At the r2SCAN, of the electrons alone, at long wavelengths level, Cs2HfF6 [P-3m1] shows a birefringence Δn of 0.025 and a refraction index of 1.512.

According to r2SCAN, of the electrons alone, at long wavelengths, Ba2BiI [R-3m] has a birefringence Δn of 0.244 and a refraction index of 2.550.